Calculated properties

compound; space group; method; remark; result
(NH4)2C4O4; P21/c, #14; r2SCAN+rVV10; -; volume 8.4 A^3/atom
rubidium plutonium hafnium selenide Rb2Pu2HfSe6; C2/m, #12; r2SCAN+rVV10; -; "E_above_hull 9 meV per atom; cohesive energy (E_coh) 4.64 eV per atom; density 6.14 g/cc; formation energy E_f calculated with spin–orbit coupling (SOC) -1.721 eV per atom"
CsCl-type PdAl; -; r2SCAN meta-GGA; -; "ε1 at 633 nm -7.5; imaginary part of the dielectric function at 633 nm 1.2"
Fr2EuCl4; I4/mmm; r2SCAN+rVV10 shifted to the HSE06 gap; -; "refractive index extrapolated to infinite wavelength 1.63; optical dielectric constant 2.66; real part of the complex refractive index at 589 nm 1.66; zero-frequency electronic birefringence Δn(0) 0.010; birefringence value (Δn) at λ = 589 nm 0.021; photon energy at which the direct absorption coefficient reaches 1 μm⁻¹ 3.02 eV"
lithium ytterbium indium germanide LiYb2InGe2; Pnma, #62; r2SCAN meta-GGA; -; "⟨q_Bader⟩(Li) 0.85 e; ⟨q_Bader⟩(Yb) 1.31 e; ⟨q_Bader⟩(In) -0.13 e; ⟨q_Bader⟩(Ge) -1.66 e"
K2CaZr(C2O4)4·8H2O; I-4; r2SCAN + spin-orbit coupling; -; "VB spin splitting 0.00 meV; spin-orbit-induced spin splitting in the conduction band 0.00 meV"
C2H9N4O5P; P-1; r2SCAN + spin-orbit coupling; -; r2SCAN+SOC band gap 5.32 eV
TeSe2; R-3m, #166; r2SCAN+rVV10; -; "C11 81.4 GPa; C12 23.6 GPa; C13 14.0 GPa; C33 32.6 GPa; C44 6.9 GPa; C14 -1.4 GPa"
Cu2Au; Pnma; r2SCAN meta-GGA; -; "imaginary part of the interband dielectric function at 3 eV 7.5; imaginary part of the interband dielectric function at 5 eV 5.0"
TlInBrCl; R3m, #160; r2SCAN+rVV10; -; "EFG tensor eigenvalue Vzz for Br 2.23 ×10²¹ V/m²; electric field gradient asymmetry η at the bromine nucleus 0.00; magnitude of e²qQ/h at the Br site 16.6 MHz; highest Br NQR frequency 8.32 MHz; EFG tensor eigenvalue Vzz for Cl 0.66 ×10²¹ V/m²; electric field gradient asymmetry η at the chlorine nucleus 0.00"
potassium silver sulfide KAgS; Pnma, #62; r2SCAN+rVV10; -; "b-axis electron effective mass 0.52 m0; electron effective mass along the c axis 1.1 m0; electron effective mass along [100] 1.5 m0"
Sc5Mg4Zr; P4/mmm; r2SCAN meta-GGA; -; electronic DOS at the Fermi energy 0.96 per eV per atom
C16H17IO3; P-1; r2SCAN+rVV10; -; "carbon 2p occupation number per atom 2.8; centre of gravity of the occupied C 2p states with respect to the top of the valence band -5.05 eV; hydrogen 1s occupation number per atom 0.7; centre of gravity of the occupied H 1s states with respect to the top of the valence band -5.56 eV; oxygen 2p occupation number per atom 4.4; centre of gravity of the occupied O 2p states with respect to the top of the valence band -4.07 eV"
yttrium silver indium oxide Y4AgInO; Cmcm, #63; r2SCAN meta-GGA; -; formation energy per atom -1.14 eV per atom
strontium calcium fluoride Sr4CaF10; I4/m, #87; r2SCAN meta-GGA; -; "mean atoms-in-molecules (AIM) basin volume for Sr 16.2 Å3; mean atoms-in-molecules (AIM) basin volume for Ca 11.8 Å3; mean atoms-in-molecules (AIM) basin volume for F 15.5 Å3"
Rh2CuAl8; C2/m; r2SCAN meta-GGA; -; C46 12.9 GPa
rubidium copper hafnium telluride Rb2Cu2HfTe4; C222, #21; r2SCAN+rVV10 shifted to the HSE06 gap; -; "refractive index extrapolated to infinite wavelength 2.56; optical dielectric constant 6.53; real part of the complex refractive index at 589 nm 2.87; zero-frequency electronic birefringence Δn(0) 0.100; birefringence value (Δn) at λ = 589 nm 0.151; photon energy at which the direct absorption coefficient reaches 1 μm⁻¹ 2.39 eV"
La2O2(CO3); Ama2; r2SCAN meta-GGA; -; "oxygen 2p occupation number per atom 4.7; centre of gravity of the occupied O 2p states with respect to the top of the valence band -2.15 eV"
intermetallic Sr3Rh7Ga2; R-3m, #166; r2SCAN meta-GGA; metallic, and in good metals electrons carry most of the heat; "B/G ratio 2.30; longitudinal sound velocity 4.81 km s⁻¹; shear wave velocity 2.52 km s⁻¹; average sound velocity 2.82 km s⁻¹; Debye characteristic temperature 319 K; κ_min 0.79 W/m-K"
Y2InPb3; Cmmm; r2SCAN meta-GGA; -; volume 27.5 A^3/atom
calcium iron fluoride CaFeF5; P21/c, #14; r2SCAN+U; -; "first-neighbor distance r(Fe–F) 1.87 Å; first-neighbor distance r(Ca–F) 2.22 Å"
thallium americium sulfide TlAmS2; R-3m, #166; r2SCAN+rVV10; -; calculated band gap 0.00 eV
intermetallic ZnGa4Sn; P6/mmm, #191; r2SCAN meta-GGA; -; "Zn 3d projected DOS at the Fermi level (states/eV per Zn atom) 0.011; Ga 4s projected DOS at the Fermi level (states/eV per Ga atom) 0.11; Ga 4p projected DOS at the Fermi level (states/eV per Ga atom) 0.32; Sn 5s projected DOS at the Fermi level (states/eV per Sn atom) 0.077; Sn 5p projected DOS at the Fermi level (states/eV per Sn atom) 0.52"
barium nickel arsenide Ba2NiAs3; Fmmm, #69; r2SCAN+rVV10; -; "Ba 5d projected DOS at the Fermi level (states/eV per Ba atom) 0.32; Ni 3d projected DOS at the Fermi level (states/eV per Ni atom) 0.97; As 4s projected DOS at the Fermi level (states/eV per As atom) 0.039; As 4p projected DOS at the Fermi level (states/eV per As atom) 0.63"
nickel titanium germanide Ni2TiGe; P63/mmc, #194; r2SCAN meta-GGA; -; "magnitude of e²qQ/h at the Ti site 17.2 MHz; highest Ti NQR frequency 3.68 MHz; EFG tensor eigenvalue Vzz for Ge 12.9 ×10²¹ V/m²; electric field gradient asymmetry η at the germanium nucleus 0.00; magnitude of e²qQ/h at the Ge site 61.4 MHz; highest Ge NQR frequency 10.2 MHz"
radium cobalt niobium oxide Ra3CoNb2O9; P-3m1, #164; HSE06 hybrid DFT; -; "calculated minimum vertical gap between the valence and conduction bands 3.78 eV; calculated electronic band gap Eg with SOC included 3.64 eV"
Ba3GeCl2; Immm, #71; r2SCAN+rVV10; -; "lightness in the CIE L*a*b* color space 56; redness (a*) -1; CIE b* -3; C* 3"
intermetallic La3Pd2Ga9; Immm, #71; r2SCAN meta-GGA; -; "gallium 4s occupation number per atom 1.0; mean energy of the filled gallium 4s states measured from the Fermi level -6.72 eV; gallium 4p occupation number per atom 2.0; mean energy of the filled gallium 4p states measured from the Fermi level -3.16 eV"
Sc4Rh2CuGa; R-3m; r2SCAN meta-GGA; -; "imaginary part of the interband dielectric function at 3 eV 9.2; imaginary part of the interband dielectric function at 5 eV 12"
yttrium molybdenum oxide Y2MoO6; C2/c, #15; r2SCAN shifted to the HSE06 gap; -; "photon energy at which the direct absorption coefficient reaches 1 μm⁻¹ 4.03 eV; calculated offset of the absorption onset above the band gap 0.60 eV; photon energy at which the direct absorption coefficient reaches 10 μm⁻¹ 4.38 eV; direct-transition absorption coefficient α(589 nm) 0.00 per μm; ideal solar conversion efficiency of a 0.5 micron thick PV cell without phonon-assisted absorption 0.2 %"
potassium strontium bismuth chloride KSrBiCl6; P-31c, #163; r2SCAN+rVV10; -; centre of gravity of the occupied Cl 3p states with respect to the top of the valence band -1.35 eV
Se2O2F2; C2, #5; r2SCAN+rVV10; -; volume 15.7 A^3/atom